Simulation summary

[r²SCAN] Re2Dy2Si2B (C2/m, #12) (remark: 4f moments left out): net spin moment = 0.0 Bohr magnetons per atom
[r²SCAN] ZnTiTa2O8 (P2): net spin moment = 0.0 Bohr magnetons per atom
[r²SCAN+rVV10] Ga(SH)S (Pca21): net spin moment = 0.0 Bohr magnetons per atom
[r²SCAN] Ti3CoN (Cmcm) (remark: the magnetic order is undecided): net spin moment = 0.0 Bohr magnetons per atom